Simulation summary

1. monoclinic scandium gallium aluminum nitride (ScGa$_{2}$AlN$_{4}$) [Cm, monoclinic]: HSE06 computed band gap 3.07 eV
2. tetragonal Ti-Cu-Al compound TiCuAl$_{2}$ [P4/mmm, tetragonal]: PBE computed band gap 0.00 eV
3. trigonal Ga$_{6}$N$_{3}$P$_{2}$As [P3m1, trigonal]: r2SCAN ΔE$_{f}$ -0.28 eV per atom
4. WGe2 [I4/mmm]: PBE mean density of states in a window of roughly ±0.2 eV centred on E$_{F}$ 0.310 states/eV per atom, mean Fermi velocity ⟨v$_{F}$⟩ 4.639 10⁵ m/s
5. rhombohedral silver niobium oxide (Ag$_{2}$Nb$_{4}$O$_{11}$) [R3c, rhombohedral], N$_\text{O}$ defect (site 5 of 5), site fraction 1/22: r2SCAN substitution energy E$_{sub}$ 5.02 eV
6. orthorhombic GeSi$_{15}$ [Amm2, orthorhombic]: r2SCAN computed largest energy gap near the Fermi level 0.740 eV, computed ε(lowest unoccupied) − ε(highest occupied) 0.740 eV
7. 4H-zinc sulphide (10$\bar{1}$0), film thickness 10.0 Å: HSE06@PBE computed band gap 3.04 eV [observed: bulk ZnS (4H, P63mc): band gap = 3.85 eV]
8. chalcopyrite cadmium germanium arsenide (110) [I$\bar{4}$2d, tetragonal], film thickness 6.3 Å: PBEsol computed min. direct gap 0.455 eV [observed: bulk CdGeAs2 (I-42d): band gap = 0.53 eV]
9. trigonal calcium aluminum germanide (CaAl$_{2}$Ge$_{2}$) [P$\bar{3}$m1, trigonal], (11$\bar{2}$0) facet, film thickness 6.3 Å: PBEsol+D3(BJ) mean density of states in a window of roughly ±0.2 eV centred on E$_{F}$ 0.269 states/eV per atom
10. hexagonal tantalum diselenide [P6$_{3}$/mmc, hexagonal], free-standing 2D crystal, 4 monolayers: PBE+D3(BJ) cleavage energy 0.57 J m⁻²
11. monoclinic SnGe$_{5}$N$_{8}$ [Pm, monoclinic]: PBEsol (remark: doubtful) ρ 5.411 g/cm³
12. InAlS3 [R3c], (11-20) surface, 12.6 Å film: PBE VBM depth below vacuum 6.01 eV